First-principles data

Pt3Ga2 (P-3m1); DFT-HSE06; theoretical band gap: 0.0 eV